Computed values

Calculations on a magnesium–tungsten defect pair (Mg_Hf–W_Hf) in ordered Hf0.5Zr0.5O2 in Pc, No. 7 (polar orthorhombic phase, Hf and Zr in alternate (001) planes, charge -2, spin 1, about C1 symmetry, nucleus: Zr with 7 O at 2.07 to 2.31 Å, 3.4 Å from the atom with the most spin) with HSE06 (remark: hardly checked against measurements for such a metal; the isotropic part is numerically unsure by about 3 MHz; the isotropic part lacks core polarization) yield an A(⁹¹Zr) principal value (smallest in magnitude) of -5.16 MHz, an intermediate-magnitude principal value of the ⁹¹Zr hyperfine tensor of -5.71 MHz and an A(⁹¹Zr) principal value (largest in magnitude) of -6.94 MHz.